one H2O molecule on free-standing graphene with a trivacancy
functional: rev-vdW-DF2 on r2SCAN+rVV10 geometries
remark: r2SCAN+rVV10 missed its lab check on the few such cases measured; the molecule can also react with the sheet
E$_{ads}$ (physisorption, negative = bound): -0.162 eV

adatom of nitrogen on the RuAl(110) surface terminated by a mixed aluminum–ruthenium layer, N at 1.3 at./nm², strongest binding site
functional: r2SCAN+rVV10 on rescaled rev-vdW-DF2 geometries
remark: the same calculation in rev-vdW-DF2 missed its lab check on pure metals; the slab may have a lower magnetic state
E$_{ad}$ of N with μ_N = E(NH$_{3}$) − (3/2) E(H$_{2}$) (gas-phase molecules, negative if exothermic): -0.01 eV

AlSb(110) surface without adsorbates, reaction InCH3(g) → InCH3* (adsorption of a growth species), slab model with a 1.61 nm² lateral cell
functional: rev-vdW-DF2//r2SCAN+rVV10
remark: not checked against measurements
E$_{ad}$ (< 0 for a bound adsorbate): -1.59 eV

clean InN(10-10), reaction AlCH3(g) → AlCH3* (adsorption of a growth species), 1.61 nm² cell
functional: r2SCAN+rVV10
remark: not checked against measurements
E$_{ad}$ (< 0 for a bound adsorbate): -4.25 eV

clean InAs(001)-(2×4)β2, reaction GaCl(g) → GaCl* (adsorption of a growth species), slab model with a 2.96 nm² lateral cell
functional: r2SCAN+rVV10
remark: not checked against measurements
E$_{ad}$ (< 0 for a bound adsorbate): -1.51 eV

O/Ir(211) (stepped surface), O at 1.4 at./nm², strongest binding site
functional: rev-vdW-DF2
remark: this method missed its lab check on pure metals
adsorption energy of O relative to H$_{2}$O(g) − H$_{2}$(g) (negative = exothermic): -0.23 eV

atomic B on the Si-terminated PtSi(011) surface, axes b < a < c, 1.3 B atoms/nm², most stable site
functional: r2SCAN+rVV10 on rescaled rev-vdW-DF2 geometries
remark: the same calculation in rev-vdW-DF2 missed its lab check on pure metals; metastable, as a structure with a displaced host atom lies lower
E$_{ad}$ of B with μ_B = E(BH$_{3}$) − (3/2) E(H$_{2}$) (gas-phase molecules, negative if exothermic): 0.34 eV

InSb(110) surface without adsorbates, reaction InCH3(g) → InCH3* (adsorption of a growth species), slab model with a 1.80 nm² lateral cell
functional: rev-vdW-DF2//r2SCAN+rVV10
remark: not checked against measurements
E$_{ad}$ (< 0 for a bound adsorbate): -1.41 eV

one He atom on free-standing monolayer h-BN with a 16-atom hole (four rings, fused as in pyrene) whose 10 rim atoms each carry one H, relaxed defect has inequivalent sides, one taken as the top
functional: r2SCAN+rVV10
remark: r2SCAN+rVV10 missed its lab check on the few such cases measured
energy of the upper-side physisorbed state relative to the separated gas and sheet, negative if bound: -0.014 eV

InP(110) surface without adsorbates, reaction Sb2(g) → Sb2* (adsorption of a growth species), slab model with a 1.47 nm² lateral cell
functional: HSE06-D3(BJ)//r2SCAN+rVV10
remark: not checked against measurements
E$_{ad}$ (< 0 for a bound adsorbate): -2.25 eV

one Ne atom on free-standing monolayer h-BN with a 16-atom hole (four rings, fused as in pyrene) whose 10 rim atoms each carry one H, relaxed defect has inequivalent sides, one taken as the top
functional: HSE06-D3(BJ) on r2SCAN+rVV10 geometries
remark: r2SCAN+rVV10 missed its lab check on the few such cases measured
adsorption energy (in its physisorption well on the way in from above, negative if bound): -0.044 eV

atomic P on the Si/Ti-terminated C54-TiSi2(131) surface, axes a < b < c, 1.4 P atoms/nm², most stable site
functional: RPBE on rescaled rev-vdW-DF2 geometries
remark: the same calculation in rev-vdW-DF2 missed its lab check on pure metals
E$_{ad}$ of P with μ_P = E(PH$_{3}$) − (3/2) E(H$_{2}$) (gas-phase molecules, negative if exothermic): -1.36 eV

H-covered GaN(000-1), reaction AlCH3(g) → AlCH3* (adsorption of a growth species), H on three top atoms in four, 1.05 nm² cell
functional: ωB97M-V//r2SCAN+rVV10
remark: not checked against measurements
E$_{ad}$ (< 0 for a bound adsorbate): -1.61 eV

adatom of chlorine on the CoSi(100) surface terminated by a mixed cobalt–silicon layer, Cl at 1.3 at./nm², strongest binding site
functional: BEEF-vdW on rescaled rev-vdW-DF2 geometries
remark: the same calculation in rev-vdW-DF2 missed its lab check on pure metals; the clean slab may be magnetic
adsorption energy of Cl from gaseous HCl with release of ½ H$_{2}$(g), negative for exothermic adsorption: -1.07 eV

atomic F on the Mo(111) surface, 1.9 F atoms/nm², most stable site
functional: BEEF-vdW on rescaled rev-vdW-DF2 geometries
remark: the same calculation in rev-vdW-DF2 missed its lab check on pure metals
adsorption energy of F from gaseous HF with release of ½ H$_{2}$(g), negative for exothermic adsorption: -1.53 eV

one CO2 molecule on free-standing monolayer h-BN with a 16-atom hole (four rings, fused as in pyrene) whose 10 rim atoms each carry one H, the relaxed defect's two sides differ, and one is called the upper
functional: rev-vdW-DF2 on r2SCAN+rVV10 geometries
remark: r2SCAN+rVV10 missed its lab check on the few such cases measured
energy of the upper-side physisorbed state relative to the separated gas and sheet, negative if bound: -0.218 eV